Task: estimate the RPBE on rescaled r2SCAN geometries result for one carbon atom introduced into the amorphous Ta₇₅Si₂₅ structure (in one cell, at the most stable site, with nearby atoms Ta 2.15, Ta 2.16, Ta 2.17, Ta 2.18, Ta 2.28, Ta 2.36 Å away, without zero-point energy) (remark: not checked against measurements; the glass itself settled at a site, which makes this unsure; a most stable site has a host atom moved to another place, and a lower one may have been missed; a learned potential made the glass).
Answer: heat of solution per atom at the most favorable site, relative to diamond -1.81 eV